compound  space group  case  functional  remark  result  experiment
AlGaO₃SZn  P1  -  DFT-PBEsol  -  formation energy from the elements -1.79 eV/atom  -
Li2GaAlSe2S2  C2  -  DFT-HSE06  -  mean Ga-site bond distance (CN = 4) 2.365 angstrom  -
Ti₃AlN (titanium aluminum nitride)  P4/mbm  -  DFT-r2SCAN  -  atomic volume 13.9 Å³/atom  -
ZnHg₃S₄ (zinc mercury sulfide)  Amm2  keeping the ZnHg₃Se₄ lattice  DFT-r2SCAN  -  mean nearest-neighbour distance 2.555 angstrom; mean S-site bond distance (CN = 4) 2.628 angstrom  -
CdMg₂SSe₃Zn  Cm  -  HISS  doubtful: it includes the strain energy of another functional's geometry  E_mix (ref. Mg₂CdZnSe₄ and Mg₂CdZnS₄, both Cm) -7.218 meV atom⁻¹  -
CaHgBr₂ (calcium mercury bromide)  R-3m  -  DFT-r2SCAN  -  atomic volume 36.7 Å³/atom  -
C₂GeSn₅  P3m1  -  DFT (LDA)  without LO-TO splitting  highest optical phonon frequency at Γ 608 cm^-1  -
Al₂AsIn₂NSb₂  Fmm2  -  DFT-HSE06  -  atomic volume 24.3 Å³/atom  -
TiRuRhAl intermetallic  P4mm  -  DFT-r2SCAN  without LO-TO splitting  highest optical phonon frequency at Γ 405 cm^-1  -
FrRbAg₂Te₂ (francium rubidium silver telluride)  P-3m1  shear strain of +2.25% between the [11-20] and [1-100] directions  DFT-HSE06  -  theoretical E_g (direct) 1.145 eV; strain energy per atom 1.020 meV atom⁻¹; shear stress component 0.390 GPa  -
InAl₃As₄ (indium aluminum arsenide)  P3m1  -  DFT-r2SCAN  -  lowest ω_opt(Γ) (< 0 if imaginary) 46.16 cm^-1; average lattice thermal conductivity at room temperature 28.17 W m⁻¹ K⁻¹; phonon thermal conductivity perpendicular to the c-axis at room temperature 34.76 W m⁻¹ K⁻¹; lattice thermal conductivity κ_L along c at room temperature 15.00 W m⁻¹ K⁻¹; isotropic average of the lattice thermal conductivity tensor at room temperature in the absence of isotopic disorder 28.20 W m⁻¹ K⁻¹  -
chalcopyrite copper thiogallate  I-42d  +1.5% biaxial strain in (001), no Poisson relaxation  DFT-HSE06  -  theoretical E_g (direct) 2.019 eV; strain energy per atom 4.388 meV atom⁻¹; avg. in-plane stress (+ = tension) 2.377 GPa  unstrained CuGaS2 (chalcopyrite, I-42d): band gap = 2.53 eV (298 K, direct)
TiNbAu intermetallic  P4/nmm  -  DFT-PBEsol  without LO-TO splitting  highest optical phonon frequency at Γ 249 cm^-1  -
Ge₄Si₃Sn₅  P3m1  -  PET-OMAD-S (machine-learned potential)  without LO-TO splitting  highest optical phonon frequency at Γ 357 cm^-1  -
L12 LaPb₃  -  -  PET-OMAD-S (machine-learned potential)  -  compression modulus 45 GPa  -
tungsten triselenide  Pm-3m  +2.4% biaxial strain in (001), no Poisson relaxation  vdW-DF-cx  without LO-TO splitting  highest optical phonon frequency at Γ 225 cm^-1  -
Br₃Ca₃P  Pm-3m  -  DFT (LDA)  -  static dielectric constant ε_0 11.3  -
SeTe₃Zn₄  Cmmm  -  DFT-r2SCAN  -  atomic volume 22.3 Å³/atom  -
RbGaBr2Cl  P-1  -  DFT (LDA)  doubtful: it includes the strain energy of another functional's geometry  formation energy from the elements -1.50 eV/atom  -
ScCu₄Cd intermetallic  F-43m  +2.4% biaxial strain in (110), no Poisson relaxation  DFT-r2SCAN  -  theoretical bandgap 0.00 eV  -
Sr3AsBi  Pmmn  -  DFT (LDA)  -  atomic volume 34.0 Å³/atom  -
NbMoCu₆ intermetallic  P4/mmm  -  DFT-HSE06  -  formation energy from the elements 0.30 eV/atom  -
TaCo₂Ga intermetallic  Fm-3m  under biaxial strain of -2.4% in the (001) plane  DFT-r2SCAN  -  magnetization M 0.50 Bohr magnetons per atom  -
Zr₂RuHg intermetallic  P4/mmm  -  DFT-HSE06  -  formation energy from the elements -0.50 eV/atom  -
PS₂  C2  -  optPBE-vdW  -  atomic volume 24.4 Å³/atom  -
SrMg₂Sn₂ intermetallic  I4/mmm  -  MACE-MPA-0 (machine-learned potential)  -  elastic stiffness constant C44 12.21 GPa; Poisson's ratio (Voigt–Reuss–Hill average) 0.285; longitudinal wave velocity of the polycrystalline aggregate 3.622 km s⁻¹; polycrystalline transverse sound velocity 1.987 km s⁻¹; Debye temperature from elastic constants 216.8 K  -
BaGaH₅ (barium gallium hydride)  P2₁  -  DFT-HSE06  doubtful: it includes the strain energy of another functional's geometry  formation energy from the elements -0.30 eV/atom  -
NbPtGa intermetallic  F-43m  [001] axis strained uniaxially by +1%  DFT-r2SCAN  -  strain energy per atom 0.727 meV atom⁻¹; σ (uniaxial, tension positive) 1.375 GPa  -
KHF  C2/m  -  DFT-PBEsol  -  formation energy from the elements -1.78 eV/atom  -
Ag₂BGaSe₃Te  P1  -  DFT-r2SCAN  -  atomic volume 23.2 Å³/atom  -
indium orthotantalate  Cmmm  -  DFT-PBEsol  -  Debye temperature from elastic constants 453.4 K  -
TeAsBr  P3m1  on the lattice of TeAsCl  rVV10  without LO-TO splitting  highest optical phonon frequency at Γ 226 cm^-1  -